{"formula": "wurtzite AlN with Yb on 4.17% of the cation sites", "case": "stress-free, one quasi-random Al46Yb2N48 cell, single domain", "xc": "DFT-HSE06", "remark": "not checked against measurements", "elastic constant C11 [GPa]": 384, "elastic constant C12 [GPa]": 140, "elastic constant C13 [GPa]": 114, "elastic constant C33 [GPa]": 353, "elastic constant C44 [GPa]": 116}
{"formula": "polar Pca2₁ phase of ZrO2 with 3.12 cat.% Mg and compensating vacancies on 1.56% of O sites", "case": "biaxially strained (-1%) (111) film, one Zr31MgO63 special quasi-random supercell, monodomain state, direction 1 the long axis and direction 3 the polar axis, with P measured from fluorite", "xc": "DFT-r2SCAN", "remark": "not checked against measurements", "elastic constant C11 [GPa]": 362, "elastic constant C22 [GPa]": 382, "elastic constant C33 [GPa]": 379, "elastic constant C23 [GPa]": 128, "elastic constant C13 [GPa]": 111, "elastic constant C12 [GPa]": 142}
{"formula": "Pca2₁ HfO2 with 6.25% Ce on the cation sites", "case": "stress-free, one Hf30Ce2O64 SQS, monodomain, 1 = long axis, 3 = polarization direction with fluorite as the nonpolar reference", "xc": "DFT-PBEsol", "remark": "not checked against measurements", "elastic constant C11 [GPa]": 377, "elastic constant C22 [GPa]": 390, "elastic constant C33 [GPa]": 380, "elastic constant C23 [GPa]": 133, "elastic constant C13 [GPa]": 119, "elastic constant C12 [GPa]": 152}
{"formula": "polar Pca2₁ phase of ZrO2 with 6.25 cat.% Mg and compensating vacancies on 3.12% of O sites", "case": "biaxially strained (0%) (111) film, one Zr30Mg2O62 special quasi-random supercell, monodomain state, direction 1 the long axis and direction 3 the polar axis, with P measured from fluorite", "xc": "r²SCAN+rVV10", "remark": "not checked against measurements", "elastic constant C11 [GPa]": 311, "elastic constant C22 [GPa]": 379, "elastic constant C33 [GPa]": 382, "elastic constant C23 [GPa]": 133, "elastic constant C13 [GPa]": 94, "elastic constant C12 [GPa]": 144}
{"formula": "polar Pca2₁ phase of ZrO2 with 6.25 cat.% Y and compensating vacancies on 1.56% of O sites", "case": "biaxially strained (-1%) (111) film, one Zr30Y2O63 special quasi-random supercell, monodomain state, direction 1 the long axis and direction 3 the polar axis, with P measured from fluorite", "xc": "DFT (LDA)", "remark": "not checked against measurements", "elastic constant C11 [GPa]": 398, "elastic constant C22 [GPa]": 388, "elastic constant C33 [GPa]": 374, "elastic constant C23 [GPa]": 137, "elastic constant C13 [GPa]": 143, "elastic constant C12 [GPa]": 177}
{"formula": "wurtzite-structure AlN containing 16.7 at.% magnesium and 16.7 at.% zirconium relative to total cations", "case": "(0001)-oriented film at -1% biaxial strain, single Al32Mg8Zr8N48 special quasirandom structure, monodomain", "xc": "r²SCAN+rVV10", "remark": "not checked against measurements", "elastic constant C11 [GPa]": 315, "elastic constant C12 [GPa]": 148, "elastic constant C13 [GPa]": 123, "elastic constant C33 [GPa]": 258, "elastic constant C44 [GPa]": 91}
{"formula": "wurtzite Ga0.75Sc0.25N doped with 8.33% In on the cation sites", "case": "zero stress, one Ga32Sc12In4N48 special quasirandom structure (SQS), single-domain", "xc": "DFT-PBEsol", "remark": "not checked against measurements", "elastic constant C11 [GPa]": 274, "elastic constant C12 [GPa]": 132, "elastic constant C13 [GPa]": 114, "elastic constant C33 [GPa]": 246, "elastic constant C44 [GPa]": 72}
{"formula": "polar orthorhombic (Pca21) ZrO2 with Gd on 12.5% of the cation sites and compensating vacancies on 3.12% of the O sites", "case": "stress-free, one quasi-random Zr28Gd4O62 cell, single domain, axis 1 the long one and 3 along the polarization as counted from fluorite", "xc": "r²SCAN+rVV10", "remark": "not checked against measurements; a more distorted form of the stress-free polar phase is lower", "elastic constant C11 [GPa]": 333, "elastic constant C22 [GPa]": 360, "elastic constant C33 [GPa]": 373, "elastic constant C23 [GPa]": 134, "elastic constant C13 [GPa]": 121, "elastic constant C12 [GPa]": 143}
{"formula": "wurtzite AlN doped with 16.7% Y on the cation sites", "case": "zero stress, one Al40Y8N48 special quasirandom structure (SQS), single-domain", "xc": "DFT-PBEsol", "remark": "not checked against measurements", "elastic constant C11 [GPa]": 298, "elastic constant C12 [GPa]": 136, "elastic constant C13 [GPa]": 117, "elastic constant C33 [GPa]": 265, "elastic constant C44 [GPa]": 89}
{"formula": "hexagonal wurtzite AlN with a cation-site Ca fraction of 8.33% and an anion-site O fraction of 8.33%", "case": "zero stress, one Al44Ca4N44O4 special quasirandom structure (SQS), single-domain", "xc": "r²SCAN+rVV10", "remark": "not checked against measurements", "elastic constant C11 [GPa]": 356, "elastic constant C12 [GPa]": 142, "elastic constant C13 [GPa]": 110, "elastic constant C33 [GPa]": 319, "elastic constant C44 [GPa]": 107}
{"formula": "wurtzite GaN doped with 4.17% Sb on the cation sites", "case": "zero stress, one Ga46Sb2N48 special quasirandom structure (SQS), single-domain", "xc": "r²SCAN+rVV10", "remark": "not checked against measurements", "elastic constant C11 [GPa]": 340, "elastic constant C12 [GPa]": 131, "elastic constant C13 [GPa]": 99, "elastic constant C33 [GPa]": 370, "elastic constant C44 [GPa]": 90}
{"formula": "wurtzite-structure AlN containing 8.33 at.% magnesium and 8.33 at.% hafnium relative to total cations", "case": "(0001)-oriented film at +2% biaxial strain, single Al40Mg4Hf4N48 special quasirandom structure, monodomain", "xc": "DFT (LDA)", "remark": "not checked against measurements", "elastic constant C11 [GPa]": 322, "elastic constant C12 [GPa]": 124, "elastic constant C13 [GPa]": 120, "elastic constant C33 [GPa]": 229, "elastic constant C44 [GPa]": 115}
{"formula": "wurtzite-structure AlN containing 25 at.% zinc and 25 at.% titanium relative to total cations", "case": "zero stress, one Al24Zn12Ti12N48 special quasirandom structure (SQS), single-domain", "xc": "DFT (LDA)", "remark": "not checked against measurements", "elastic constant C11 [GPa]": 311, "elastic constant C12 [GPa]": 149, "elastic constant C13 [GPa]": 136, "elastic constant C33 [GPa]": 258, "elastic constant C44 [GPa]": 82}
{"formula": "polar orthorhombic (Pca21) HfO2 with Al on 6.25% of the cation sites and compensating vacancies on 1.56% of the O sites", "case": "(001) film at 0% biaxial strain, one quasi-random Hf30Al2O63 cell, single domain, axis 1 the long one and 3 along the polarization as counted from fluorite", "xc": "DFT (LDA)", "remark": "not checked against measurements", "elastic constant C11 [GPa]": 374, "elastic constant C22 [GPa]": 405, "elastic constant C33 [GPa]": 412, "elastic constant C23 [GPa]": 142, "elastic constant C13 [GPa]": 122, "elastic constant C12 [GPa]": 153}
{"formula": "B4 Al0.75Sc0.25N with 2.08% cation deficiency and 2.08% nitrogen deficiency in the form of charge-compensating vacancies", "case": "zero stress, one Al35Sc12N47 special quasirandom structure (SQS), single-domain", "xc": "DFT (LDA)", "elastic constant C11 [GPa]": 303, "elastic constant C12 [GPa]": 151, "elastic constant C13 [GPa]": 123, "elastic constant C33 [GPa]": 188, "elastic constant C44 [GPa]": 98}
{"formula": "polar Pca2₁ phase of Hf0.5Zr0.5O2 with 3.12 cat.% Mg and compensating vacancies on 1.56% of O sites", "case": "biaxially strained (-2%) (111) film, one Zr16Hf15MgO63 special quasi-random supercell, monodomain state, direction 1 the long axis and direction 3 the polar axis, with P measured from fluorite", "xc": "DFT (LDA)", "remark": "not checked against measurements", "elastic constant C11 [GPa]": 434, "elastic constant C22 [GPa]": 410, "elastic constant C33 [GPa]": 388, "elastic constant C23 [GPa]": 144, "elastic constant C13 [GPa]": 151, "elastic constant C12 [GPa]": 188}